Simulation summary

| crystal | case | theory | remark | spin-up minus spin-down s-electron count in the atomic PAW sphere [electrons] | p contribution to the atom's net spin in its projector augmented-wave (PAW) sphere [electrons] |
|---|---|---|---|---|---|
| low-density a-InGaZnO4 (ρ = 5.53 g/cm³) | O atom (neighbours Ga at 1.86 Å (which has 4 O), Zn at 1.98 Å (2 O), Zn at 2.01 Å (5 O), In at 2.30 Å (5 O); 3.09 Å from the defect) at an O vacancy (charge +1; the missing O was bonded to 2 In, 1 Ga and 1 Zn; nearest metals Zn at 1.7 Å, Ga at 1.9 Å, In at 2.3 Å, In at 2.7 Å and Zn at 3.8 Å) | LAK on r²SCAN geometries | a learned potential made the glass; this form is never the stable one in HSE06 | 0.004 | 0.059 |